According to MACE-MPA-0 (machine-learned potential), the Ge(Al) defect in AlB2GaW2 (C2, #5) (substituted fraction x = 1/5) has an energy of substitution of 1.2 eV.